According to PBEsol, the (101) surface of MgY8S4 in I4/m (7.3 Å film) has a ⟨d$_{NN}$⟩ of 2.669 Å, a film thickness t from the outermost nuclear positions of 6.326 Å and a separation of the closest pair of atoms of 2.593 Å.

According to r2SCAN, the (110) face of Ca$_{3}$SrZn$_{2}$ in P4mm (7.9 Å thick layer) has a ⟨d$_{NN}$⟩ of 3.129 Å, a film thickness t from the outermost nuclear positions of 5.782 Å and a separation of the closest pair of atoms of 3.029 Å.

According to r2SCAN, the (10-10) surface of MgPt2Ga in P63/mmc (11.0 Å film) has a ⟨d$_{NN}$⟩ of 2.572 Å, a film thickness t from the outermost nuclear positions of 9.612 Å and a separation of the closest pair of atoms of 2.471 Å.

According to r2SCAN, the (10-10) surface of ScV2B6 in P6/mmm (13.6 Å film) has a ⟨d$_{NN}$⟩ of 1.922 Å, a film thickness t from the outermost nuclear positions of 12.17 Å and a separation of the closest pair of atoms of 1.698 Å.

According to r2SCAN, the (110) face of LuZn$_{2}$ in Imma (5.5 Å thick layer) has a ⟨d$_{NN}$⟩ of 2.614 Å, a film thickness t from the outermost nuclear positions of 4.769 Å and a separation of the closest pair of atoms of 2.488 Å.

According to PBEsol, the (010) face of cesium ozonide in P2$_{1}$/c (9.0 Å thick layer) has a ⟨d$_{NN}$⟩ of 1.758 Å, a film thickness t from the outermost nuclear positions of 7.089 Å and a separation of the closest pair of atoms of 1.317 Å.

According to r2SCAN, the (10-10) surface of NiAgCu4 in P-3m1 (9.0 Å film) has a ⟨d$_{NN}$⟩ of 2.463 Å, a film thickness t from the outermost nuclear positions of 7.687 Å and a separation of the closest pair of atoms of 2.410 Å.

At the r2SCAN level, the (001) surface of Al5Se8 in F-43m (15.6 Å film) shows a ⟨d$_{NN}$⟩ of 2.451 Å, a film thickness t from the outermost nuclear positions of 13.62 Å and a separation of the closest pair of atoms of 2.361 Å.